Simulation summary

Within r2SCAN+rVV10, Ag on the Mn site in trigonal CaMn2Bi2 in P-3m1 (substituted fraction x = 1/12) (remark: doubtful: the moment doesn't fit the electron count, so bands are partly filled on this k-mesh) is found to have a theoretical widest gap near the Fermi level of 0.351 eV and a theoretical gap between filled and empty levels of 0.000 eV. Within PBEsol, F substituting for O (site 1 of 2) in NaMn3O6 in C2/m (1 in 18) is found to have a theoretical widest gap near the Fermi level of 0.704 eV and a theoretical gap between filled and empty levels of 0.000 eV. The neutral N self-interstitial in monoclinic Ga7AlN5P3 in Pm (32-atom supercell) was studied in HSE06, where its theoretical widest gap near the Fermi level equals 0.491 eV, its theoretical gap between filled and empty levels equals 0.491 eV, its net spin moment of the cell equals 1 μB and its largest spin moment on one atom equals 0.351 μB. Within HSE06, a neutral missing As atom (site 1 of 2) in monoclinic Al3P2As in Pm (48-atom supercell) is found to have a theoretical widest gap near the Fermi level of 1.121 eV, a theoretical gap between filled and empty levels of 0.637 eV, a net spin moment of the cell of 1 μB and a largest spin moment on one atom of 0.069 μB. Within DD-r2SCANH, monoclinic Na2ZnGeO4 in Pc is found to have a theoretical widest gap near the Fermi level of 6.482 eV and a theoretical gap between filled and empty levels of 6.482 eV. A neutral missing C atom in a sheet of NiCuC4N4 (20-atom supercell) was studied in HSE06 (remark: doubtful), where its theoretical widest gap near the Fermi level equals 1.966 eV. Within HSE06, orthorhombic Ba3VO6 in Cmc21 (remark: doubtful: a hybrid seldom loses a moment, so this one has probably kept a false state from its start) is found to have a theoretical widest gap near the Fermi level of 3.623 eV, a theoretical gap between filled and empty levels of 0.000 eV and a largest spin moment on one atom of 0.000 μB. Within DD-RSH-CAM, a neutral S-on-Br antisite in AlSBr in C2/m (36-atom cell) is found to have a theoretical widest gap near the Fermi level of 3.497 eV, a theoretical gap between filled and empty levels of 1.312 eV, a net spin moment of the cell of 1 μB and a largest spin moment on one atom of 0.567 μB. Within rev-vdW-DF2, the neutral Ag self-interstitial in monoclinic Ag2AuGaF6 in C2/m (30-atom supercell) is found to have a theoretical widest gap near the Fermi level of 0.618 eV and a theoretical gap between filled and empty levels of 0.000 eV. Ga on the In site in monoclinic InAl2As3 in Cc (substituted fraction x = 1/8) was studied in MS-B86bl, where its theoretical widest gap near the Fermi level equals 1.597 eV and its theoretical gap between filled and empty levels equals 1.597 eV. Within r2SCAN, a neutral Zn antisite on the Cd site in tetragonal Cd4ZnTe5 in I-4 (30-atom supercell) is found to have a theoretical widest gap near the Fermi level of 1.234 eV and a theoretical gap between filled and empty levels of 1.234 eV. In the lab, Cd0.8Zn0.2Te (alloy, F-43m) shows an optical gap of 1.57 eV (300 K, transmission cut-on energy, optical transmission). Within HSE06, tetragonal Ag2GaBSe4 in I-4 is found to have a theoretical widest gap near the Fermi level of 1.952 eV and a theoretical gap between filled and empty levels of 1.952 eV.